LDA+U run on Cr2Se2Te, sheet, two layers, parallel, Te over a deeper Se (remark: doubtful) finished: WF = 5.9 eV
rev-vdW-DF2 run on TaS₂, sheet, bilayer, one layer rotated by 180°, S directly above S finished: WF = 5.3 eV
DFT-LDA run on Cd₂AsBr, sheet, bilayer, one layer rotated by 180°, Cd directly above Cd (remark: doubtful) finished: WF = 4.8 eV
rSCAN run on NbSSe, sheet, two layers, parallel, Se over Nb (remark: doubtful) finished: WF = 6.1 eV
rSCAN run on ZrSeTe, sheet, 180°-twisted bilayer, Se-on-Te stacking (remark: doubtful) finished: WF = 5.1 eV
DFT-LDA run on NiSO, sheet, 180°-twisted bilayer, O-on-S stacking (remark: doubtful) finished: WF = 5.6 eV
rSCAN run on CrPI, sheet, 180°-twisted bilayer with P in the hollow position (remark: doubtful) finished: WF = 4.7 eV
DFT-LDA run on GeSb2Se4, sheet, two layers, parallel, Se over Se (remark: doubtful) finished: WF = 4.6 eV
DFT-LDA run on SnSeTe, sheet, two layers, parallel, Te over Te (remark: doubtful) finished: WF = 5.4 eV
DFT-LDA run on GeSb2Te4, sheet, two layers, parallel, Te over a deeper Te (remark: doubtful) finished: WF = 4.2 eV
PBE+D3(BJ) run on HfTe₂, sheet, bilayer, parallel stacking, Te over Te finished: WF = 4.7 eV
PBE+D3(BJ) run on ZnIn₂S₄, sheet, bilayer, 180° twist, S above subsurface S (remark: doubtful) finished: WF = 6.8 eV
rev-vdW-DF2 run on SnSTe, sheet, bilayer, parallel stacking, Te over Te (remark: doubtful) finished: WF = 5.8 eV
rev-vdW-DF2 run on SrPbPI, sheet, 2L, parallel, top-layer Pb over bottom-layer I (remark: doubtful) finished: WF = 6.2 eV
r²SCAN+rVV10 run on C, sheet, bilayer, parallel stacking, C over C (remark: doubtful) finished: WF = 4.3 eV
DFT (PBEsol) run on CdSiSeTe₂, sheet, 180°-twisted bilayer, Te-on-Si stacking (remark: doubtful) finished: WF = 4.5 eV
DFT-LDA run on NbS2, sheet, two layers, turned 180°, S over Nb finished: WF = 5.6 eV
PBE+D3(BJ) run on GeSSe, sheet, two layers, turned 180°, S over S (remark: doubtful) finished: WF = 5.5 eV
DFT-LDA run on HfSTe, sheet, 2L, parallel, top-layer S over bottom-layer Te finished: WF = 5.5 eV
PBE+D3 run on SnTe2, sheet, two layers, turned 180°, Te over Te finished: WF = 4.8 eV
PBE+D3(BJ) run on NbSe₂, sheet, 180°-twisted bilayer with Se in the hollow position finished: WF = 5.6 eV
r2SCAN meta-GGA run on TiSSe, sheet, 2L, parallel, top-layer Se over bottom-layer S finished: WF = 5.6 eV
r²SCAN+rVV10 run on FeBr₂, sheet finished: WF = 5.3 eV
HSE06 hybrid DFT run on Si, sheet finished: WF = 4.7 eV